DFT results

Pd5Bi2 (P-1, no. 2), neutral palladium vacancy defect (Vac_{Pd}) (site 3 of 4), 28-atom cell by DFT (r2SCAN) -> electronic density of states near the Fermi level (within about 0.4 eV) 0.462 states/eV per atom
TiPtTe4 (P-3m1, no. 164), antimony-for-platinum substitution (Sb_{Pt}), 1 in 4 by HSE06+D3(BJ) -> electronic density of states near the Fermi level (within about 0.4 eV) 0.345 states/eV per atom
Ti4As3 (I-43d, no. 220), neutral arsenic-on-titanium antisite defect (As_{Ti}), 28-atom cell by HISS -> electronic density of states near the Fermi level (within about 0.4 eV) 0.461 states/eV per atom
Ti3Hf2C2N3 (Imm2), neutral Hf-on-Ti antisite (site 1 of 3), 50-atom cell by DFT (r2SCAN) -> electronic density of states near the Fermi level (within about 0.4 eV) 0.327 states/eV per atom
Cu2HgSnSe2Te2 (C2, no. 5) by hybrid DFT (HSE06) -> electronic density of states near the Fermi level (within about 0.4 eV) 0.026 states/eV per atom
Mg5Pd (P4/mmm), neutral Mg vacancy (site 2 of 3), 24-atom cell by rMS-RPBEl -> electronic density of states near the Fermi level (within about 0.4 eV) 0.373 states/eV per atom
Y3Rh2AgIn3 (P31m, no. 157), neutral indium vacancy defect (Vac_{In}), 27-atom cell by N12 -> electronic density of states near the Fermi level (within about 0.4 eV) 0.628 states/eV per atom
Ti3CrPt12 (P4/mmm), neutral Pt vacancy (site 3 of 5), 32-atom cell by DFT (PBEsol) -> electronic density of states near the Fermi level (within about 0.4 eV) 0.630 states/eV per atom, near-E_F spin polarization 36.64 %, net spin magnetic moment per cell 6.593 μ_B, maximum local spin moment 3.151 μ_B
Mn4Al13Si4 (I-4m2, no. 119) by DFT (PBEsol) -> electronic density of states near the Fermi level (within about 0.4 eV) 0.453 states/eV per atom, near-E_F spin polarization 5.58 %, maximum local spin moment 0.348 μ_B
Sr2Pd4P3Sb (P-4m2, no. 115) by HISS -> electronic density of states near the Fermi level (within about 0.4 eV) 0.370 states/eV per atom
MgIn2P2 (P63/mmc) by SG4 -> electronic density of states near the Fermi level (within about 0.4 eV) 0.084 states/eV per atom
LaPd4Zn8 (C2/m, no. 12), nickel-for-zinc substitution (Ni_{Zn}) (14-fold site), 1 in 16 by DFT (r2SCAN) -> electronic density of states near the Fermi level (within about 0.4 eV) 0.424 states/eV per atom
Nb4AlSiC2 (P-6m2, no. 187), indium-for-silicon substitution (In_{Si}), 1 in 4 by vdW-DF2 -> electronic density of states near the Fermi level (within about 0.4 eV) 0.422 states/eV per atom
Pd6Ag2Ge (P-62m, no. 189) by r2SCAN+D3(BJ)-ATM -> electronic density of states near the Fermi level (within about 0.4 eV) 0.461 states/eV per atom
rock salt TaC (Fm-3m, no. 225), aluminum-for-tantalum substitution (Al_{Ta}), 3.7% Al by r2SCAN+SOC -> electronic density of states near the Fermi level (within about 0.4 eV) 0.285 states/eV per atom
Pt2S2SeTe (Cm, no. 8) by DFT (LDA) (remark: doubtful: the average over energy may be far from the value at the Fermi level itself, and can even change the other way) -> electronic density of states near the Fermi level (within about 0.4 eV) 0.236 states/eV per atom
Sc4Sb3S (Cmmm, no. 65) by LAK -> electronic density of states near the Fermi level (within about 0.4 eV) 0.331 states/eV per atom
1T-HfTe2 (P-3m1), Ca substituting for Hf, 1 in 9 by r2SCAN+D3(BJ) -> electronic density of states near the Fermi level (within about 0.4 eV) 0.259 states/eV per atom
AuCu4 (Immm, no. 71) by DFT (PBEsol) -> electronic density of states near the Fermi level (within about 0.4 eV) 0.297 states/eV per atom
Mg2Pt6B (P4/mmm, no. 123), neutral platinum-on-magnesium antisite defect (Pt_{Mg}), 36-atom cell by r2SCAN+SOC -> electronic density of states near the Fermi level (within about 0.4 eV) 0.542 states/eV per atom
Nb3Si2 (P4/mbm, no. 127), tin-for-niobium substitution (Sn_{Nb}) (4-fold site), 1 in 18 by hybrid DFT (HSE06) -> electronic density of states near the Fermi level (within about 0.4 eV) 0.409 states/eV per atom
MgRuCoGe (F-43m, no. 216), neutral magnesium vacancy defect (Vac_{Mg}), 32-atom cell by HISS -> electronic density of states near the Fermi level (within about 0.4 eV) 0.315 states/eV per atom
HfZrZn2Ga4 (I4/mmm, no. 139) by r2SCAN-L -> electronic density of states near the Fermi level (within about 0.4 eV) 0.266 states/eV per atom
CaPtGe (P21/c, no. 14) by mBEEF -> electronic density of states near the Fermi level (within about 0.4 eV) 0.266 states/eV per atom